Simulation summary

DFT (LDA) run on cubic indium nitride, (110) face, t_film = 7.1 Å finished: electron affinity (EA) = 5.05 eV; vs measured: InN (P63mc): electron affinity 5.8 eV (approximate)
DFT (PBEsol) run on WRe2S3Se3, freestanding sheet (remark: doubtful) finished: electron affinity (EA) = 4.27 eV
DFT (PBE) run on rock-salt TiC (space group Fm-3m), B substituting for C, 1 in 27 finished: length of lattice vector a = 4.340 Å, mean distance between the dopant and its 6 nearest neighbours = 2.214 Å, ΔV_atom/V_atom = 0.420 %
DFT (PBE) run on 1T-tin diselenide (space group #164), freestanding sheet, 2L finished: calculated band gap = 0.65 eV; vs measured: bulk SnSe2 (P-3m1): band gap 1.0 eV
LAK run on magnesium oxide (MgO), (110) face, t_film = 10.4 Å finished: VBM depth below vacuum = 4.92 eV; vs measured: MgO (Fm-3m): ionisation energy 6.7 eV (MIES)
DFT (PBEsol) run on Ti2Pt2GeSi (space group R3m), (11-20) surface, 10.4 Å film finished: electron affinity (EA) = 4.18 eV
DFT (PBE) run on KCo2In9 (space group P6/mmm), neutral In vacancy (10-fold site), 24-atom cell, from the pure elements finished: E_f = 1.14 eV
PET-OMAD-S+D3(BJ) (machine-learned potential) run on Hf2ZrS6 (space group C2/m) finished: ΔHf = -1.71 eV atom⁻¹
DFT (PBE) run on hexagonal ScIn2GaO6 (space group #187), (11-20) face, t_film = 6.9 Å finished: average nearest-neighbour interatomic distance = 1.999 Å, vertical distance between the film's topmost and bottommost nuclei = 5.332 Å, smallest interatomic separation = 1.854 Å
SevenNet-0 (machine-learned potential) run on trigonal Co3ZnSi5 (space group #156) finished: lowest optical phonon frequency at Γ (imaginary shown as negative) = 47.13 cm-1
PBE+D3 run on CdI2-type magnesium bromide (space group #164), freestanding sheet, 3L finished: VBM depth below vacuum = 7.20 eV
DFT (LDA) run on wurtzite AlAs (space group P63mc), (10-10) surface, 13.9 Å film finished: electron affinity (EA) = 4.11 eV; vs measured: AlAs (F-43m): electron affinity 3.5 eV (approximate value)
DFT (PBE) run on rhombohedral MgNiTi2O6 (space group #146) finished: largest atomic spin magnetic moment = 1.591 μ_B
DFT (PBE) run on PtSeTe (space group P-3m1), (11-20) surface, 5.9 Å film finished: surface energy per unit area = 0.65 J/m²
r²SCAN+rVV10 run on β-yttrium pyrosilicate (space group #12), (110) face, t_film = 16.1 Å finished: electron affinity (EA) = 1.76 eV
HSE06@PBE run on rhombohedral aluminum oxide (Al2O3) (space group #160), (11-20) face, t_film = 6.0 Å finished: calculated band gap = 5.82 eV; vs measured: bulk Al2O3 (sapphire, R-3c): band gap 9.0 eV
PBEsol+D3 run on disilicon dinitride oxide (Si2N2O), thin film exposing the (110) face, ≈14 Å thick, N → P substitution at the outermost N sites finished: VBM depth below vacuum = 5.64 eV
HSE06@PBE run on 2H-molybdenum disulphide (space group #194), neutral interstitial S, supercell of 24 atoms (remark: doubtful: the cells may differ in a second way, such as a distortion that only some of them made, so their differences needn't come from the stated change) finished: calculated width of the largest electronic gap close to EF = 1.015 eV, calculated electronic gap between occupied and empty levels = 1.015 eV
DFT (PBEsol) run on trigonal Pt3Ni4Ge3Si (space group #156), Sb dopant on a Ge site (next to 3 Ni and 3 Pt), doped with 16.7% antimony finished: electronic density of states near the Fermi level (within about 0.4 eV) = 0.452 states/eV per atom
DFT (r2SCAN) run on hexagonal nickel nitride (Ni3N) (space group #182), neutral interstitial N, 24-atom supercell, Ni-rich conditions (remark: doubtful: it includes the strain energy of another functional's geometry) finished: E_f = 1.69 eV
PBE+D3(BJ) run on wurtzite magnesium telluride, (11-20) face, t_film = 13.8 Å finished: calculated band gap = 2.65 eV; vs measured: bulk MgTe (β, wurtzite, P63mc): band gap 3.49 eV (direct)
SCAN run on hexagonal MoAl5 (space group #182), Cd dopant on an Al site (site 2 of 3), 1/30 substitution finished: electronic density of states near the Fermi level (within about 0.4 eV) = 0.229 states/eV per atom
PBE+D3(BJ) run on monoclinic GaB2N2As (space group #8), (010) face, t_film = 7.5 Å finished: calculated band gap = 1.11 eV
DFT (r2SCAN) run on orthorhombic nickel germanide, (010) face, t_film = 8.6 Å finished: E_vac − EF = 4.74 eV